Computed values

gaseous Ni(SiClF2)Cl was studied in r²SCAN-D4//ωB97X-D3(BJ), where its spin-splitting energy E(S = 1) − E(S = 0) equals 37.7 kJ mol⁻¹.
gaseous Pt(NH2)3F3 was studied in PW6B95-D3(BJ)//ωB97X-D3(BJ) (remark: spin-contaminated), where its spin-splitting energy E(S = 1) − E(S = 0) equals 17.1 kJ mol⁻¹.
gaseous Mo(N(CH3)2)3(HCOO) was studied in r²SCAN-D4//ωB97X-D3(BJ), where its spin-splitting energy E(S = 1) − E(S = 0) equals 0.3 kJ mol⁻¹.